DFT results

formula  symmetry  case  theory  remark  result
densified amorphous SiO2  -  one Ne atom, at one cell's bottleneck, in a ring of 8 Si and 8 O atoms, centred 2 Å from the nearest atom of the undisturbed glass, closest contact Ne to O 2.31 Å  transition-state theory on r²SCAN+rVV10  not checked against measurements; the glass is a bond-switching model; uncertain by an order of magnitude or more; a real film may be far more permeable  decadic logarithm of the gas permeability coefficient in mol·m⁻¹·s⁻¹·Pa⁻¹ for that cell at infinite dilution and 25 °C -22.3; decadic logarithm of the gas permeability coefficient in mol·m⁻¹·s⁻¹·Pa⁻¹ for that cell at infinite dilution and 200 °C -19.1; decadic logarithm of the gas permeability coefficient in mol·m⁻¹·s⁻¹·Pa⁻¹ for that cell at infinite dilution and 400 °C -17.6; decadic logarithm of the gas permeability coefficient in mol·m⁻¹·s⁻¹·Pa⁻¹ for that cell at infinite dilution and 900 °C -15.9
amorphous-phase InGaZnO4  -  Ga atom (bonded to 4 O; to 5 O without the defect; 2.21 Å from the defect) at an O vacancy (charge 0; the missing O was bonded to 2 Ga and 1 Zn; nearest metals In at 2.1 Å, Zn at 2.1 Å, Ga at 2.2 Å, Ga at 2.9 Å and In at 3.2 Å)  r²SCAN  not checked against measurements; a learned potential made the glass; with the core hole its sign may differ  initial-state chemical shift of the Ga 1s binding energy from its mean in the defect-free film -0.15 eV; initial-state Ga 1s core-level shift (CLS) from the same atom's binding energy in the pristine structure 0.53 eV
bare ruthenium(0001)  -  reaction Hf(NMe2)4 → C8H23HfN4* + H* (by C-H scission; Hf(NMe2)4 = tetrakis(dimethylamido)hafnium) at a full inhibitor layer of aniline (bound by aniline → C6H6N* + ½ H2; 1.9 per nm²), 1.57 nm² cell, gas at 10 Pa  transition-state theory on r²SCAN+rVV10  not checked against measurements; assumes that the H is carried off; with estimated vibrations  lg(r_net / s⁻¹) per site, competing pathways excluded, T = 150 °C 3.8; lg(r_net / s⁻¹) per site, competing pathways excluded, T = 250 °C 1.9; lg(r_net / s⁻¹) per site, competing pathways excluded, T = 350 °C 0.6
monoclinic HfO2  P21/c  interstitial Cu, net spin 1 μB at charge +2 and 0 μB at charge +1  HSE06 + one-dimensional multiphonon theory  one vibration describes it poorly; the host also self-traps holes; depends on where the coupling is taken; such values missed their lab check badly, and real capture can be far faster  direct nonradiative multiphonon hole capture cross section at room temperature, initial charge state +1 4.6e-19 cm²; direct nonradiative multiphonon hole capture cross section at T = 150 K, initial charge state +1 4.6e-20 cm²; direct nonradiative multiphonon hole capture cross section at T = 450 K, initial charge state +1 1.6e-18 cm²; nonradiative hole capture coefficient at room temperature, direct multiphonon emission, for a centre initially in charge state +1 3e-12 cm³/s; Ea of the hole-capture cross-section σp(T) around 300 K (initial charge state q = +1) 0.08 eV
4H-silicon carbide  P63mc  C-site Ge (GeC), 4H polytype, hexagonal (h) C site, charge +1, 1 unpaired electron, no free-carrier scattering, averaged over directions  r²SCAN + T-matrix and Boltzmann transport  this method missed its lab check on dopants that give free carriers; the defect's scattering is probably a little low; leaves out scattering by the defect's spin or reorientation; rough, as it's largely extrapolated to long waves; rough, as its electronic state depends on the k-points  phonon thermal conductivity at room temperature and a defect density of 1 × 10²¹ cm⁻³ 54.4 W/m·K
MoCp(CO)2(NO) adsorbed on Mo(110)  -  -  rev-vdW-DF2  this method missed its lab check; some starts fell apart, so it may be short-lived  Ead (negative = bound) -6.14 eV; E_f [Mo(s)/CH4(g)/H2O(g)/NH3(g)/H2(g) references] 5.64 eV
cubic silicon  Fd-3m  in tension along [100], other stresses relaxed  r²SCAN  -  lateral strain ε_lat normal to the plane containing the load axis and [010] at 30% longitudinal tensile strain -5.5 %; lateral strain ε_lat normal to the plane containing the load axis and [010] at 32.5% longitudinal tensile strain -7.4 %